First-principles data

Within r2SCAN-D4/SMD//B3LYP-D4 with no outer waters, the aqueous half-reaction [AsO2(OH)2]⁻ + 2 H⁺ + 2 e⁻ ⇌ [AsO(OH)2]⁻ + H2O (remark: the same calculation in ωB97M-V/SMD missed its lab check; the method's mean absolute error on like measurements is 0.26 V) is found to have an E⁰ vs. standard hydrogen electrode of 0.25 V.
Within DFT (LDA), titanium-doped rocksalt Al0.67Sc0.33N, dopant site fraction 6.25%, compensating cation-vacancy site fraction 2.08% (fully relaxed, single Al28Sc16Ti3N48 SQS) (remark: not checked against measurements) is found to have an a-axis length of 4.188 Å.